Calculated properties

Within r2SCAN+SOC, the tetragonal ScTi$_{4}$Ir$_{5}$(110) surface in P4/mmm, #123 (thickness t = 8.3 Å) is found to have a work function of 4.35 eV.

Within MACE-MPA-0 (machine-learned potential), a neutral vacancy on the O sublattice (3-fold site) in triclinic H$_{8}$CdCuO$_{4}$Cl$_{4}$ in P$\bar{1}$, #2 (pure-element reservoirs, 36-atom supercell) is found to have a defect formation energy of 3.99 eV.

Within SevenNet-l3i5 (machine-learned potential), orthorhombic Ni$_{17}$Si in Amm2, #38 (dopants close together) is found to have an interaction energy of the pair (negative for attraction) of 0.180 eV.

Within HSE06, a freestanding sheet of Sn$_{2}$PtS$_{5}$Se (remark: doubtful) is found to have an ionization potential of 6.87 eV.

Within HSE06, a neutral vacancy on the Te sublattice in a sheet of SnTeS$_{4}$ (36-atom host supercell) is found to have a computed widest gap near the Fermi level of 0.919 eV and a computed gap between filled and empty levels of 0.275 eV.

Within HSE06, neutral antisite B on the Ga sublattice in orthorhombic GaBP$_{2}$ in Pmc2$_{1}$, #26 (32-atom host supercell) is found to have a computed widest gap near the Fermi level of 1.006 eV and a computed gap between filled and empty levels of 1.006 eV.

Within PBEsol, rhombohedral K2NaSbCl6 in R3 is found to have a computed widest gap near the Fermi level of 3.268 eV and a computed gap between filled and empty levels of 3.268 eV.

trigonal FeCo$_{3}$Pd$_{2}$ in P3m1, #156 was studied in LDA, where its net moment equals 1.37 μB per atom.

Sr substituting for Mg in wolframite-type MgWO4 in P2/c (12.5% Sr) was studied in PBEsol (remark: doubtful: the cell isn't fully relaxed), where its computed widest gap near the Fermi level equals 3.385 eV and its computed gap between filled and empty levels equals 3.385 eV. Experiment gives undoped MgWO4 (wolframite, P2/c) a band gap of 4.06 eV (direct, optical absorption).

Within r²SCAN, a neutral Si-on-Ni antisite (site 1 of 2) in CoNi3Si8 in Fmmm (24-atom cell) is found to have a mean outward shift of the defect site's first shell of neighbours of 0.089 Å and a largest shift of a host atom of 0.094 Å.

A neutral vacancy on the Fe sublattice in tetragonal Nb$_{2}$FeB$_{2}$ in P4/mbm, #127 (pure-element reservoirs, 30-atom supercell) was studied in PBEsol, where its defect formation energy equals 2.28 eV.

Within r²SCAN, the tetragonal ScPt$_{5}$Zn$_{4}$(110) surface in P4/mmm, #123 (thickness t = 6.1 Å) (remark: doubtful) is found to have a density of states within about 0.2 eV of the Fermi level of 0.351 states/eV per atom.